Computed values

DFT (PBEsol) gives a CoNiSi₂(010) slab (Pmc2₁) (11.5 Å thick film) a D(E) averaged from about 0.2 eV below to about 0.2 eV above E_F of 0.501 states/eV per atom.